{"compound": "Gd2Te3", "space_group": "Pnma", "method": "r²SCAN+rVV10", "calculated bandgap energy [eV]": 0.27}
{"compound": "V₂IrPd₃", "space_group": "#25", "method": "r2SCAN meta-GGA", "calculated bandgap energy [eV]": 0.00}
{"compound": "Mg₃ZnGa", "space_group": "#1", "method": "r2SCAN meta-GGA", "calculated bandgap energy [eV]": 0.00}
{"compound": "LaYCo₂Sn₂C", "space_group": "#8", "method": "HSE06 hybrid DFT", "calculated bandgap energy [eV]": 0.00}
{"compound": "Cs₃BiPu₂Te₆", "space_group": "#12", "method": "HSE06 hybrid DFT", "calculated bandgap energy [eV]": 2.19}
{"compound": "ScZr₂Nb", "space_group": "#123", "method": "r2SCAN meta-GGA", "calculated bandgap energy [eV]": 0.00}
{"compound": "TaCrFe₄", "space_group": "#164", "method": "r2SCAN meta-GGA", "calculated bandgap energy [eV]": 0.00}
{"compound": "Na₃O(OH)", "space_group": "#46", "method": "HSE06 hybrid DFT", "calculated bandgap energy [eV]": 2.75}
{"compound": "NiPd2As2", "space_group": "Ibam", "method": "HSE06 hybrid DFT", "calculated bandgap energy [eV]": 0.00}
{"compound": "K3MgMn2Cl9", "space_group": "P-3m1", "method": "HSE06 hybrid DFT", "calculated bandgap energy [eV]": 5.46}
{"compound": "Y₃ScAs₄", "space_group": "#65", "method": "HSE06 hybrid DFT", "calculated bandgap energy [eV]": 0.00}
{"compound": "Rb2CeAcTe4", "space_group": "P2/m", "method": "HSE06 hybrid DFT", "calculated bandgap energy [eV]": 2.38}